DFT results

Q: What does LAK give for GeSi3O8 (C2) (+2% biaxial strain in the (001) plane, other dimensions held)?
A: The hole mass (harmonic mean over directions) is 2.374 m_e.

Q: What does DFT-r2SCAN give for Zr₂PbBaO₆ (Pmm2, #25)?
A: The volume is 14.8 Å³/atom.